the reaction MoCp(CO)(NO)* → MoCp(CO)* + NO* on Mo(321) was studied in harmonic transition-state theory on rev-vdW-DF2 (remark: this method missed its lab check on barriers), where its log10 kf(200 °C) in s⁻¹ equals 8.0, its log10 kf(300 °C) in s⁻¹ equals 8.9, its log10 kf(400 °C) in s⁻¹ equals 9.5 and its 300 °C reverse rate constant per site at unit coverages, log10(k/s⁻¹) equals 5.8.

Within harmonic transition-state theory on RPBE//rev-vdW-DF2, the reaction Si3H8* + I* → SiH3SiH2SiH2* + HI* on Si-terminated tetragonal MoSi2(112) precovered with 5.6 I per nm² (1.24 nm² cell) (remark: the surface itself rearranges; the layer rearranges into a higher form than its reference, and a lower one may exist; the barrier may be far too high, as the path may not begin at the reactant's lowest pose; the search may have missed a lower arrangement of the layer) is found to have a lg(kf/s⁻¹) at 200 °C, site-normalised, unit coverages of -6.7, a lg(kf/s⁻¹) at 300 °C, site-normalised, unit coverages of -3.4, a lg(kf/s⁻¹) at 400 °C, site-normalised, unit coverages of -1.0 and a 300 °C reverse rate constant per site at unit coverages, log10(k/s⁻¹) of 2.7.

Within harmonic transition-state theory on rev-vdW-DF2, the reaction SiH₃N(CH₃)₂* → SiH₂N(CH₃)₂* + H* on Si-terminated IrSi(011) (axes b < a < c) precovered with 19.1 Ir per nm² (1.57 nm² of surface per periodic cell) (remark: this method missed its lab check on clean surfaces' barriers; it may split as it lands; the saddle is mainly another motion than the bond's breaking; may be too fast, as any rise to the separated fragments isn't counted) is found to have a log10 kf(200 °C) in s⁻¹ of 11.7, a log10 kf(300 °C) in s⁻¹ of 11.8 and a log10 kf(400 °C) in s⁻¹ of 11.9.

Within harmonic transition-state theory on optB88-vdW//rev-vdW-DF2, CH₃OH* dissociating to CH₃* + OH* on Ru(0001) carrying 1.9 preadsorbed (Cp) per square nanometre (1.59 nm² of surface per periodic cell) (remark: the same calculation in rev-vdW-DF2 missed its lab check on clean surfaces' barriers) is found to have a log10 kf(200 °C) in s⁻¹ of -2.2, a log10 kf(300 °C) in s⁻¹ of 0.6, a log10 kf(400 °C) in s⁻¹ of 2.5, a 300 °C reverse rate constant per site at unit coverages, log10(k/s⁻¹) of -7.0 and a log10 of the unblocked reaction probability per gas-surface encounter at 300 °C (no blocking by the layer) of -10.6.

Within harmonic transition-state theory on optB88-vdW//rev-vdW-DF2, the elementary step SiCl₄* → SiCl₃* + Cl* on Mo₃Si(110) (Si termination) with PF₃ pre-adsorbed at 3.7 per nm² (1.35 nm² of surface per periodic cell) (remark: the same calculation in rev-vdW-DF2 missed its lab check on clean surfaces' barriers; a lower path may have been missed; DFT didn't follow the whole path; may be too fast, as any rise to the separated fragments isn't counted) is found to have a log10 kf(200 °C) in s⁻¹ of 2.8, a log10 kf(300 °C) in s⁻¹ of 4.4, a log10 kf(400 °C) in s⁻¹ of 5.5 and a log10 of the unblocked reaction probability per gas-surface encounter at 300 °C (no blocking by the layer) of -5.6.

Within harmonic transition-state theory on optB88-vdW//rev-vdW-DF2, the reaction Rh(C2H4)2(acac)* → Rh(CH3C(O)CHC(CH2)O)(C2H4)2* + H* on Rh(211) precovered with 1.7 acac per nm² (1.78 nm² cell, acac: acetylacetonate) (remark: the same calculation in rev-vdW-DF2 missed its lab check on clean surfaces' barriers; may be too fast, as any rise to the separated fragments isn't counted) is found to have a log10 kf(200 °C) in s⁻¹ of 5.8, a log10 kf(300 °C) in s⁻¹ of 7.1 and a log10 kf(400 °C) in s⁻¹ of 8.0.

Within harmonic transition-state theory on r2SCAN+rVV10//rev-vdW-DF2, the reaction Ir(C2H4)2(acac)* → Ir(C2H4)2* + acac* on Ir(211) precovered with 7.7 O per nm² (1.82 nm² cell, acac: acetylacetonate) (remark: the same calculation in rev-vdW-DF2 missed its lab check on clean surfaces' barriers; the barrier may be too high, as the path starts above the reactants' lowest state; only an estimate, as no saddle converged; may be too fast, as any rise to the separated fragments isn't counted) is found to have a log10 kf(200 °C) in s⁻¹ of -2.1, a log10 kf(300 °C) in s⁻¹ of 0.5, a log10 kf(400 °C) in s⁻¹ of 2.4 and a log10 of the unblocked reaction probability per gas-surface encounter at 300 °C (no blocking by the layer) of 0.0.

the surface reaction Mo(NH₂)(PF₃)₃(ads) → Mo(PF₃)₃(ads) + NH₂(ads) on Mo/N-terminated β-Mo₂N(001) was studied in harmonic transition-state theory on optB88-vdW//rev-vdW-DF2 (remark: the same calculation in rev-vdW-DF2 missed its lab check on barriers), where its log10 kf(200 °C) in s⁻¹ equals 2.7, its log10 kf(300 °C) in s⁻¹ equals 4.6, its log10 kf(400 °C) in s⁻¹ equals 5.9 and its 300 °C reverse rate constant per site at unit coverages, log10(k/s⁻¹) equals 9.6.